When substitutional Sb on the Sc site (SbSc) in cubic scandium sesquioxide in Ia$\bar{3}$ (Wyckoff 8a site with 6 O neighbours, mean distance 2.12 Å, under the most favourable growth conditions, Δμ_Sb = 0 eV and Δμ_Sc = -6.14 eV relative to the elemental phases) is calculated with r2SCAN with HSE06 band edges (remark: not checked against measurements), the energy of formation for net charge +2 with the electron chemical potential at the VBM is -5.33 eV, the energy of formation for net charge +1 with the electron chemical potential at the VBM is -1.53 eV, the energy of formation for net charge 0 with the electron chemical potential at the VBM is 1.46 eV and the defect formation enthalpy with the Fermi energy at midgap is 0.36 eV. When a Cl interstitial (Cl$_{i}$) in tellurobismuthite (dibismuth tritelluride) (under the most favourable growth conditions for the dopant, Δμ_Cl = -1.47 eV relative to the elemental phase) is calculated with r2SCAN+rVV10 with HSE06 band edges (remark: a lower state may be missing; not converged with the cell's size; not checked against measurements), the energy of formation for net charge +1 with the electron chemical potential at the VBM is 1.56 eV, the energy of formation for net charge 0 with the electron chemical potential at the VBM is 2.28 eV, the energy of formation for net charge -1 with the electron chemical potential at the VBM is 2.32 eV and the defect formation enthalpy with the Fermi energy at midgap is 1.90 eV. When a Pd interstitial (Pd$_{i}$) in ZB indium monoarsenide (under the most favourable growth conditions for the dopant, Δμ_Pd = -0.66 eV relative to the elemental phase) is calculated with r2SCAN+rVV10 with HSE06 band edges (remark: a lower state may be missing; the defect may not keep this charge in a larger cell; not checked against measurements), the energy of formation for net charge +3 with the electron chemical potential at the VBM is 2.12 eV and the energy of formation for net charge +2 with the electron chemical potential at the VBM is 1.62 eV. We ran r2SCAN+rVV10 with HSE06 band edges on substitutional Ga on the Mo site (GaMo) in molybdenite (moly disulfide) in P6$_{3}$/mmc (under the most favourable growth conditions for the dopant, Δμ_Ga = -2.04 eV and Δμ_Mo = -2.97 eV relative to the elemental phases) (remark: a lower state may be missing; not checked against measurements) and found that its energy of formation for net charge -2 with the electron chemical potential at the VBM is 5.23 eV and its energy of formation for net charge -3 with the electron chemical potential at the VBM is 6.67 eV. When Hf on Ge's site in GeSi3 in P-4m2 (an ordered alloy, in the growth that favours it most, with chemical potentials relative to the elements of -1.72 eV for Hf and 0 eV for Ge) is calculated with r2SCAN with HSE06 band edges (remark: not checked against measurements), the energy of formation for net charge +1 with the electron chemical potential at the VBM is 4.36 eV, the energy of formation for net charge 0 with the electron chemical potential at the VBM is 4.09 eV and the defect formation enthalpy with the Fermi energy at midgap is 4.09 eV. When substitutional Bi on the Ta site (BiTa) in B-ditantalum pentoxide (under the most favourable growth conditions for the dopant, Δμ_Bi = -2.35 eV and Δμ_Ta = -8.07 eV relative to the elemental phases) is calculated with r2SCAN with HSE06 band edges + a polaron self-interaction correction (remark: not checked against measurements), the energy of formation for net charge +1 with the electron chemical potential at the VBM is 2.12 eV. We ran r2SCAN with HSE06 band edges on a Pt interstitial (Pt$_{i}$) in anatase (titanium(IV) oxide) (under the most favourable growth conditions for the dopant, Δμ_Pt = 0 eV relative to the elemental phase) (remark: a lower state may be missing; not checked against measurements) and found that its energy of formation for net charge +3 with the electron chemical potential at the VBM is -3.82 eV and its energy of formation for net charge +2 with the electron chemical potential at the VBM is -2.59 eV. We ran r2SCAN with HSE06 band edges on substitutional S on the O site (SO) in cubic yttrium sesquioxide (under the most favourable growth conditions for the dopant, Δμ_S = -4.68 eV and Δμ_O = -6.46 eV relative to the elemental phases) (remark: an unsure finite-size correction; not checked against measurements) and found that its energy of formation for net charge +6 with the electron chemical potential at the VBM is -4.80 eV, its energy of formation for net charge +5 with the electron chemical potential at the VBM is -3.13 eV, its energy of formation for net charge +4 with the electron chemical potential at the VBM is -3.06 eV and its energy of formation for net charge +3 with the electron chemical potential at the VBM is -1.47 eV. We ran r2SCAN with HSE06 band edges on a Li interstitial (Li$_{i}$) in alpha-quartz silicon(IV) oxide in P3$_{2}$21 (under the most favourable growth conditions for the dopant, Δμ_Li = -1.43 eV relative to the elemental phase) (remark: a lower state may be missing; not checked against measurements) and found that its energy of formation for net charge +1 with the electron chemical potential at the VBM is -4.33 eV and its defect formation enthalpy with the Fermi energy at midgap is -0.43 eV. We ran r2SCAN with HSE06 band edges on a P interstitial (P$_{i}$) in sinoite (disilicon dinitride oxide) (under the most favourable growth conditions for the dopant, Δμ_P = 0 eV relative to the elemental phase) (remark: a lower state may be missing; an unsure finite-size correction; not checked against measurements) and found that its energy of formation for net charge +3 with the electron chemical potential at the VBM is 0.08 eV, its energy of formation for net charge +2 with the electron chemical potential at the VBM is 0.65 eV and its energy of formation for net charge -3 with the electron chemical potential at the VBM is 19.67 eV. We ran r2SCAN+rVV10 with HSE06 band edges on a W interstitial (W$_{i}$) in rhombohedral diantimony tritelluride (under the most favourable growth conditions for the dopant, Δμ_W = 0 eV relative to the elemental phase) (remark: an unsure finite-size correction; a lower state may be missing; the defect may not keep this charge in a larger cell; not checked against measurements) and found that its energy of formation for net charge +3 with the electron chemical potential at the VBM is 2.83 eV. When substitutional C on the N site (CN) in h-boron nitride (under the most favourable growth conditions for the dopant, Δμ_C = 0 eV and Δμ_N = -2.64 eV relative to the elemental phases) is calculated with r2SCAN+rVV10 with HSE06 band edges (remark: not checked against measurements), the energy of formation for net charge 0 with the electron chemical potential at the VBM is 1.77 eV, the energy of formation for net charge -1 with the electron chemical potential at the VBM is 4.33 eV and the defect formation enthalpy with the Fermi energy at midgap is 1.57 eV.